largely disordered IrMg/a-Al$_{2}$O$_{3}$ interface, with 7 interfacial O atoms per nm² / r2SCAN with HSE06 band edges (remark: a learned potential made the glass; doubtful) / Schottky barrier height for holes: 4.265 eV
crystalline Zr$_{3}$TiC$_{4}$/a-Al$_{2}$O$_{3}$ interface, with 2 interfacial O atoms per nm² / r2SCAN with HSE06 band edges (remark: a learned potential made the glass; doubtful) / Schottky barrier height for holes: 4.808 eV